DFT results

Si(001) surface covered with SiO2, Si dangling bond (backed by three Si, a model of the Pb1 centre) with N in place of the Si near the interface, in the silicon, 0.7 Å away from interface 2 by HISS (remark: one site in one model; shallow levels aren't counted) -> stable charge state throughout the Si band gap 0.00 e
Si dangling bond (backed by two N and one O) with P in place of the Si near the interface of Si4O5N2 on Si(001), at a depth of 4.1 Å in amorphous Si4O5N2 from interface 1 by HSE (remark: one site in one model; shallow levels aren't counted; includes a wider rearrangement of the stack) -> stable charge state throughout the Si band gap 0.00 e
O vacancy near the interface of HfO2/SiO2 on the Si(001) substrate, 1.6 Å into the amorphous SiO2 from interface 2, the first interface of SiO2 with HfO2, at a site bonded to 2 Si by HSE (remark: one site in one model; shallow levels aren't counted) -> stable charge state throughout the Si band gap 0.00 e
a Si dangling bond (backed by two Si and one O) with added Cl near the interface of HfO2 on Si(001), 0.6 Å into the Si from interface 2, the lower (001) face of Si against HfO2 by r²SCAN (remark: one site in one model; shallow levels aren't counted; a lower structure may be missing) -> stable charge state throughout the Si band gap 0.00 e
N(Si)2 dangling-bond defect near the Si(001)/Si3N4 interface, at a depth of 4.2 Å in amorphous Si3N4 from interface 2 by r²SCAN (remark: one site in one model; shallow levels aren't counted) -> stable charge state throughout the Si band gap -1 e